First-principles data

Formula	Theory	Result
SnO2(101)/Mg2PN3(100) heterojunction	r2SCAN+rVV10 with HSE06 band edges	valence band offset ΔEv (positive if lower in Mg2PN3) -1.11 eV; conduction band offset ΔEc (positive if lower in Mg2PN3) -3.41 eV
KF(100)/Sr2TiO4(001) heterojunction	r2SCAN+rVV10 with HSE06 band edges	valence band offset ΔEv (positive if lower in Sr2TiO4) -4.01 eV; conduction band offset ΔEc (positive if lower in Sr2TiO4) 0.855 eV